DFT results

When a single Sc impurity in organosilicate low-k glass (SiCOH) with one methyl group for each three Si (defect charge +2, energetically preferred site of each cell, arithmetic mean over cells) is calculated with DFT-r2SCAN (remark: this method missed its lab check; the glass is a bond-switching model), the distance between Sc and the closest atom is 2.25 Å.